Computed values

DFT-PBEsol gives diffusion of F_i along the (011) twin interface in NiSi (MnP type) (remark: not checked against measurements; some host atoms leave their sites in the lowest form) a segregation energy from the same defect in bulk NiSi (negative if bound) of -0.62 eV.